DFT results

At the r²SCAN+rVV10 level, tetragonal MgCdZn₂Se₄ (I4̄2m) shows a formation energy of -0.9 eV atom⁻¹.
According to r²SCAN+rVV10, orthorhombic cesium tetrachloromercurate (P2₁2₁2) has a formation energy of -1.7 eV atom⁻¹.
According to DFT (r2SCAN), α-bismuth niobate has a formation energy of -2.3 eV atom⁻¹.
At the r²SCAN+rVV10 level, Mg3ZnPo4 (P-43m) shows a formation energy of -0.6 eV atom⁻¹.
At the r²SCAN+rVV10 level, trigonal Mg₂Sb₂Te₅ (P3̄m1) shows a formation energy of -0.5 eV atom⁻¹.
At the hybrid DFT (HSE06) level, Zn2In3GaO8 (R-3m) shows a formation energy of -1.6 eV atom⁻¹.
At the r²SCAN+rVV10 level, W2TeSeS2 (Cm) shows a formation energy of -0.6 eV atom⁻¹.
At the DFT (r2SCAN) level, In3S4 (Fd-3m) shows a formation energy of -0.7 eV atom⁻¹.